* tetragonal elemental iron (Fe) [I4/mmm]: PBE+rVV10L net magnetization 0.00 μB/atom [experiment: Fe (bct, I4/mmm): saturation moment per atom 2.2 μB (40 K, 0.8 nm film on MgO(001), Au capped, polarised neutron reflection)]